Task: estimate the EAM (force field) result for Mo3 W4 [Fmm2] (ε_[010] = -2%, uniaxial).
Answer: cell volume per atom 15.7 Å3/atom

Q: What does MACE-MPA-0+D3(BJ) (machine-learned potential) give for Cu2 Ga1 In1 O4 [P3̄m1]?
A: The elastic stiffness coefficient c44 is 24.26 GPa, the polycrystalline Poisson's ratio ν (Hill average) is 0.355, the polycrystalline longitudinal sound velocity is 5.535 km s⁻¹, the isotropic aggregate VS is 2.623 km s⁻¹ and the Debye temperature derived from elastic moduli is 377.2 K.

Q: What does LDA give for Co4 Cu1 Ni3 [Pmmm] (ε_[010] = +3%, uniaxial)?
A: The cell volume per atom is 10.3 Å3/atom.

Q: What does GGA-PBE give for a 2D slab of germanium monosulfide (GeS) (biaxially strained in plane by +3%)?
A: The electron affinity (EA) is 3.27 eV.

Q: What does LDA give for Ge1 N4 Sn2 [P2₁/m]?
A: The computed bandgap energy is 0.77 eV.

Task: estimate the GGA-PBE result for Cd5 Mg1 S3 Te3 [Pm] ((001)-plane biaxial strain: +3.6%) (remark: doubtful).
Answer: ΔE vs. the undeformed cell 17.24 meV/atom

Q: What does PW91 give for delta-AuSn [P6₃/mmc] (+2% uniaxial deformation along [11̄00], cell otherwise fixed)?
A: The density of states N(E) averaged over approximately EF ± 0.2 eV is 0.338 states/eV per atom and the mean Fermi velocity ⟨vF⟩ is 11.18 10⁵ m/s.

Task: estimate the PBE+D3(BJ) result for MgS [P63mc] (+2% biaxial strain in the (0001) plane, other dimensions held).
Answer: CBM effective mass 0.26 m_e